Calculated properties

Compound	Space group	Case	Theory	Remark	Result
AlInGaTe3	#12	-	DFT (LDA)	doubtful: the cell and its end members may not have kept one structure	In2GaTe3–Al2GaTe3 mixing energy (C2/m endmembers as reference) 4.844 meV per atom
Nb3Ir	#223	substitutional Co impurity at the Nb site, 1 in 24	hybrid DFT (HSE06)	-	electronic DOS in a window of about ±0.4 eV centered on the Fermi energy 0.495 states/eV per atom
CrIrGa2	Fm-3m	(110) surface, 6.4 Å film	PET-OMat-S (machine-learned potential)	-	γ_surf 1.1 J/m²
TaNiAl2	-	(110) surface slab, about 8 Å thick (on the ordered crystal's own axes)	TASK	-	electronic DOS in a window of about ±0.2 eV centered on the Fermi energy 0.404 states/eV per atom
InSbTe2	#11	2D slab, 1 layer	r2SCAN+rVV10	-	formation enthalpy -0.1 eV/atom
AgInP2Se6	#163	-	rVV10	-	theoretical smallest direct gap 0.358 eV
Mg3La3PdAu2	P-62m	-	mTASK	-	electronic DOS in a window of about ±0.2 eV centered on the Fermi energy 0.754 states/eV per atom
Ti6O (100) surface	#65	8.8 Å film	vdW-DF-cx	doubtful: it includes the strain energy of another functional's geometry	γ_surf 2.4 J/m²
Cr2Pd9Sb	#123	neutral C in an interstitial position, 24-atom cell	DFT (PBEsol)	-	electronic DOS in a window of about ±0.4 eV centered on the Fermi energy 0.792 states/eV per atom; spin polarization ratio near the Fermi energy 53.33 %; total magnetization of the cell 13.38 Bohr magnetons; maximum local spin moment 3.179 Bohr magnetons
Ti5V7	P-3m1	Zr substituting for Ti (next to 6 V), 1 in 15	HISS	-	electronic DOS in a window of about ±0.4 eV centered on the Fermi energy 1.123 states/eV per atom
Sn3Ge4Si5	Pm	-	revM06	-	theoretical largest gap near E_F 1.630 eV; theoretical energy gap between occupied and unoccupied states 1.630 eV
half-Heusler TiNiSb (110) surface	-	12.5 Å film	DFT (r2SCAN)	-	γ_surf 1.1 J/m²
Mg2CdZnO4	#6	neutral vacant Cd site (site 2 of 2), 32-atom cell, from the pure elements	MACE-MPA-0 (machine-learned potential)	-	ΔE_f 3.7 eV
ordered ZrSe0.75Te1.25	#6	2D slab, 1 layer	r2SCAN+D3(BJ)	-	mean NN distance 2.777 Å; z_max − z_min of the atomic positions 3.693 Å; a 3.919 Å; lattice constant b 13.58 Å
Co2PtNi9	#164	-	DFT (r2SCAN)	-	formation enthalpy 0.0 eV/atom
In2Al2PSb3	#1	substitutional Sn impurity at the Sb site (site 2 of 3), 1 in 12	DFT (PBEsol)	-	theoretical energy gap between occupied and unoccupied states 0.000 eV
AgAlSe2	P3m1	(11-20) surface, 7.4 Å film	DFT (PBEsol)	-	ionisation energy 5.7 eV
L21 MnCo2Ge	-	-	PBEsol+DMFT	-	max. long-lived d moment (PM state) 3.369 Bohr magnetons; max. instantaneous d moment 3.554 Bohr magnetons
Ta3Mo	#225	neutral vacant Ta site (next to 4 Mo and 4 Ta), 32-atom cell	DFT (LDA)	-	electronic DOS in a window of about ±0.4 eV centered on the Fermi energy 1.016 states/eV per atom
HfTiV2Ge2	#107	substitutional Ta impurity at the vanadium site, 1 in 10	r2SCAN+SOC	doubtful: it includes the strain energy of another functional's geometry	substitution energy E_sub 0.2 eV
Hf2Zr3Se4Te6	#8	2D slab, 1 layer	r2SCAN+D3(BJ)	-	energy of cleavage 0.3 J/m²
lanthanum(III) tungstate	#15	substitutional Cd impurity at the La site, 1 in 4	DFT (r2SCAN)	doubtful: the cell isn't fully relaxed	substitution energy E_sub 9.5 eV
Ga3AlAs3Sb (11-20) surface	#160	6.1 Å film	DFT (PBEsol)	-	γ_surf 0.7 J/m²
Ir3Zn7	#12	-	SevenNet-l3i5 (machine-learned potential)	-	formation enthalpy -0.2 eV/atom